DFT results

gaseous SiH4, name: silane / binary-encounter-Bethe (BEB) theory on Hartree-Fock orbitals with an ωB97M-V threshold (remark: not checked against measurements) / electron energy at the peak of the ionization cross section 60 eV
gaseous GeFCl, name: chlorofluorogermylene / binary-encounter-Bethe (BEB) theory on Hartree-Fock orbitals with an ωB97M-V threshold (remark: not checked against measurements) / electron energy at the peak of the ionization cross section 76 eV